transition-state theory on rev-vdW-DF2//r2SCAN+rVV10 gives the reaction (O)2ZrCl2* + H2O → (O)2ZrCl(OH)* + HCl (co-reactant's ligand exchange; following O-H* + ZrCl4 → O-ZrCl3* + HCl and then O-H* + O-ZrCl3* → (O)2ZrCl2* + HCl; the grafted Zr is bonded to two O and one OH of the surface) on a-SiO₂ surface with an areal OH density of 4.1 × 10¹⁴ cm⁻² (1.45 nm² cell) (remark: r2SCAN+rVV10 missed its lab check on barriers; one patch of a glass that a learned potential made; the products lie above the transition state) a log10 of the gas-surface reaction rate per available site (s⁻¹) at a reactant partial pressure of 1 Torr and 200 °C of 3.9, a log10 of the gas-surface reaction rate per available site (s⁻¹) at a reactant partial pressure of 1 Torr and 300 °C of 3.5, a log10 of the gas-surface reaction rate per available site (s⁻¹) at a reactant partial pressure of 1 Torr and 400 °C of 3.3, a lg(k/s⁻¹) for passage over the barrier from the adsorbed state at 100 °C of 2.1, a lg(k/s⁻¹) for passage over the barrier from the adsorbed state at 200 °C of 4.1 and a lg(k/s⁻¹) for passage over the barrier from the adsorbed state at 300 °C of 5.4.